Q: What does DFT-r2SCAN give for tetragonal Ca₂Pd₃Sb₄ (space group #139)?
A: The Ca 3d projected DOS at the Fermi level (states/eV per Ca atom) is 0.28, the Pd 4d projected DOS at the Fermi level (states/eV per Pd atom) is 0.26, the Sb 5s projected DOS at the Fermi level (states/eV per Sb atom) is 0.036 and the Sb 5p projected DOS at the Fermi level (states/eV per Sb atom) is 0.46.

Task: estimate the DFT-r2SCAN result for monoclinic Fe₅Co₄Ge (space group #12).
Answer: Ge local moment -0.04 μB

Task: estimate the DFT-r2SCAN result for CsK4ReO6 (space group C2/m).
Answer: average Bader volume per Cs atom 32.3 Å³, average Bader volume per K atom 19.5 Å³, average Bader volume per Re atom 8.9 Å³ and average Bader volume per O atom 15.6 Å³

Q: What does DFT-r2SCAN give for tetragonal CsBaPuO₄ (space group #107)?
A: The me* (∥ ab) is 6.7 m_e.

Task: estimate the DFT-r2SCAN result for hexagonal YCuGe (space group #194).
Answer: bulk modulus K 96 GPa

Task: estimate the DFT-r2SCAN result for orthorhombic Hf₃Cu₄Si₄ (space group #71).
Answer: Re(ε) at 633 nm 12 and imaginary part of the dielectric constant at a wavelength of 633 nm 19

Task: estimate the r2SCAN+rVV10 result for orthorhombic BaSrMgSbAs (space group #36).
Answer: As 4s PDOS per atom integrated over occupied states 1.8, band center ε_4s − E_VBM of occupied As states -9.80 eV, As 4p PDOS per atom integrated over occupied states 4.9 and band center ε_4p − E_VBM of occupied As states -1.66 eV

Task: estimate the DFT-r2SCAN result for orthorhombic Cu₃Ag (space group #63).
Answer: unscreened Drude plasma frequency ħω_p 8.35 eV, minimum unscreened plasma energy over polarizations 8.04 eV, −ε1/ε2 at 633 nm 1.7, solar absorptance αs (opaque) 18 %, visible transmittance T_vis at a film thickness of 10 nm 44 % and energy width ΔE of the hyperbolic window 0.00 eV

Task: estimate the DFT-r2SCAN result for cubic CuVO₃ (space group #204).
Answer: bulk modulus K 242 GPa

Q: What does DFT-r2SCAN give for hexagonal La₂Ni₂SbAs (space group #187)?
A: The intraband plasma frequency is 2.49 eV, the √⟨v_F²⟩ is 3.82 ×10⁵ m/s, the electrical resistivity times electron MFP is 32.1 ×10⁻¹⁶ Ω m², the minimum plasma frequency is 1.42 eV, the maximum plasma frequency is 2.88 eV and the ρ × λ (best axis) is 24.9 ×10⁻¹⁶ Ω m².

Task: estimate the DFT-r2SCAN result for Pb2O3 (space group Pmn21).
Answer: average Pb Bader charge 1.72 e and average O Bader charge -1.14 e

Task: estimate the DFT-r2SCAN result for rhombohedral MgAu₃Zn₃ (space group #148).
Answer: N(EF) 0.25 per eV per atom

Task: estimate the DFT-r2SCAN result for tetragonal NiPtSi₂ (space group #99).
Answer: elastic tensor component C11 214 GPa, elastic tensor component C12 159 GPa, elastic tensor component C13 140 GPa, elastic tensor component C33 414 GPa, elastic tensor component C44 106 GPa and elastic tensor component C66 111 GPa

Task: estimate the DFT-r2SCAN result for orthorhombic Sc₂CrTeO₈ (space group #65).
Answer: Te 5p PDOS per atom integrated over occupied states 1.2, band center ε_5p − E_VBM of occupied Te states -6.24 eV, O 2p PDOS per atom integrated over occupied states 5.0 and band center ε_2p − E_VBM of occupied O states -3.07 eV

Task: estimate the r2SCAN+rVV10 result for monoclinic PdTiSe₂ (space group #14).
Answer: nearest-neighbour Ti–Se distance 2.46 Å and nearest-neighbour Pd–Se distance 2.47 Å

Task: estimate the DFT-r2SCAN result for UPd2Si2 (space group I4/mmm).
Answer: reflectance at 450 nm 46 %, reflectance at 550 nm 48 %, reflectance at 633 nm 54 % and reflectance at 650 nm 55 %

Task: estimate the r2SCAN+rVV10 result for Sr6RhPd (space group Amm2).
Answer: reflectance at 450 nm 49 %, reflectance at 550 nm 53 %, reflectance at 633 nm 54 % and reflectance at 650 nm 55 %

Task: estimate the DFT-HSE06 result for orthorhombic BaSrAl₄O₈ (space group #44).
Answer: calculated direct gap Eg^dir 6.43 eV and calculated Eg (with SOC) 6.13 eV

Q: What does DFT-r2SCAN give for hexagonal Sc₄AlGeN₂ (space group #187)?
A: The Ge 4p PDOS per atom integrated over occupied states is 3.0, the mean energy of the filled germanium 4p states measured from the Fermi level is -2.59 eV, the N 2p PDOS per atom integrated over occupied states is 4.2 and the mean energy of the filled nitrogen 2p states measured from the Fermi level is -4.13 eV.

Q: What does r2SCAN+rVV10 give for Cu2Sn3Cl8 (space group C2/m)?
A: The calculated band gap is 1.9 eV.

Q: What does DFT-HSE06 give for orthorhombic Nd₃MoO₇ (space group #19) (remark: 4f moments left out)?
A: The magnitude of the largest Mo magnetic moment within atomic spheres is 0.47 μB.

Task: estimate the DFT-r2SCAN result for tetragonal Y₂Au₄ZnIn (space group #123).
Answer: average Y Bader charge 1.79 e, average Au Bader charge -1.07 e, average Zn Bader charge 0.34 e and average In Bader charge 0.36 e

Q: What does r2SCAN+rVV10 give for monoclinic MgSnN (space group #12)?
A: The volume is 18 Å³/atom.

Task: estimate the DFT-r2SCAN result for orthorhombic Sc₃WC₃ (space group #63).
Answer: wavelength of the reflectance dip 400 nm and reflectance R(λ_dip) 34 %